{"formula": "Ru6CoCuAl8", "sg": "P4/mmm", "case": "Au substituting for Co, 1 in 4", "xc": "PBEsol", "substitution energy [eV]": -0.3}
{"formula": "ordered Hg0.5Zn0.5C2N2S2", "sg": "#1", "case": "tellurium-on-sulfur substitution (TeS), substituted fraction x = 1/8", "xc": "HSE06", "calculated widest gap near the Fermi level [eV]": 3.221, "calculated gap between filled and empty levels [eV]": 3.221}
{"formula": "ordered Ga0.125Al0.875As0.5Sb0.5", "sg": "#160", "case": "neutral vacancy on the arsenic sublattice (VAs) (site 1 of 4), 48 atoms per supercell", "xc": "PBEsol", "remark": "doubtful: the moment doesn't fit the electron count, so bands are partly filled on this k-mesh", "net spin moment of the cell [μB]": 1.126, "largest spin moment on one atom [μB]": 0.107}
{"formula": "fluorite-type PtSn2", "case": "titanium-on-tin substitution (TiSn), substituted fraction x = 1/16", "xc": "WC", "remark": "doubtful: it includes the strain energy of another functional's geometry", "substitution energy [eV]": -0.6}